Computed values

When MgSnO3 [P21/m] is calculated with r²SCAN, the mean electronic dielectric constant ε_∞ is 3.241 and the long-wavelength index of refraction (isotropic average) is 1.800.
We ran GGA-PBEsol on CsK3Cl4 [Cmmm] and found that its mean electronic dielectric constant ε_∞ is 2.426 and its long-wavelength index of refraction (isotropic average) is 1.558.
When HgPb2I2Cl2 [Cm] is calculated with SOGGA11, the mean electronic dielectric constant ε_∞ is 4.760 and the long-wavelength index of refraction (isotropic average) is 2.182.
When ZnSiO3 [R3c] is calculated with r2SCAN+D3(BJ)-ATM, the mean electronic dielectric constant ε_∞ is 3.716, the long-wavelength index of refraction (isotropic average) is 1.928 and the birefringence n_∥ − n_⊥ relative to the optic axis is -0.026. Experiment gives ZnSiO3 (amorphous) a refractive index of 1.65 (at 589 nm).
We ran LDA on orthorhombic perovskite KNbO3 (+1.6% (010) biaxial strain, out-of-plane dimension fixed) and found that its mean electronic dielectric constant ε_∞ is 5.258 and its long-wavelength index of refraction (isotropic average) is 2.293. As measured, unstrained KNbO3 (Amm2) has an electronic permittivity of 4.69 and a refractive index of 2.3.
We ran r²SCAN on BaAu2SiTe3Se [P1] (remark: doubtful) and found that its mean electronic dielectric constant ε_∞ is 7.629 and its long-wavelength index of refraction (isotropic average) is 2.762.
When Ba2LuAgO4 [P4/mmm] is calculated with GGA-PBEsol, the mean electronic dielectric constant ε_∞ is 4.705 and the long-wavelength index of refraction (isotropic average) is 2.169.
We ran r2SCAN+D3(BJ) on K2MgGeSe4 [I-42m] and found that its mean electronic dielectric constant ε_∞ is 4.681, its long-wavelength index of refraction (isotropic average) is 2.163 and its birefringence n_∥ − n_⊥ relative to the optic axis is 0.163.
We ran r2SCAN+D3(BJ)-ATM on Cs2CaTeS [Ima2] and found that its mean electronic dielectric constant ε_∞ is 3.528 and its long-wavelength index of refraction (isotropic average) is 1.878.
We ran r2SCAN+D3(BJ)-ATM on Ca2BrF3 [Pn-3m] and found that its mean electronic dielectric constant ε_∞ is 2.530, its long-wavelength index of refraction (isotropic average) is 1.591 and its birefringence n_∥ − n_⊥ relative to the optic axis is 0.000.
We ran GGA-PBEsol on Tl2CdZnF6 [P4/mmm] and found that its mean electronic dielectric constant ε_∞ is 3.393, its long-wavelength index of refraction (isotropic average) is 1.842, its birefringence n_∥ − n_⊥ relative to the optic axis is 0.003 and its softest optical mode frequency at q = 0 (negative if unstable) is -37.88 cm-1.
We ran r²SCAN on BaHAt [P4/nmm] and found that its mean electronic dielectric constant ε_∞ is 4.586, its long-wavelength index of refraction (isotropic average) is 2.142 and its birefringence n_∥ − n_⊥ relative to the optic axis is 0.006.
We ran GGA-PBEsol on CdS [P42/mnm] (uniaxial strain ε = -1.2% along [110]) (remark: doubtful) and found that its mean electronic dielectric constant ε_∞ is 5.941 and its long-wavelength index of refraction (isotropic average) is 2.437. In experiments on unstrained CdS (P63mc), the electronic permittivity is 5.32 and the refractive index is 2.32.
When Rb2InBiI6 [R-3] is calculated with GGA-PBEsol (remark: doubtful), the mean electronic dielectric constant ε_∞ is 7.270 and the long-wavelength index of refraction (isotropic average) is 2.696.
When MgIn2HfO6 [R3] is calculated with AK13, the mean electronic dielectric constant ε_∞ is 3.761, the long-wavelength index of refraction (isotropic average) is 1.939 and the birefringence n_∥ − n_⊥ relative to the optic axis is -0.058.
We ran GGA-PBEsol on Cu2Al2S3O [Pm] (remark: doubtful) and found that its mean electronic dielectric constant ε_∞ is 7.874 and its long-wavelength index of refraction (isotropic average) is 2.806.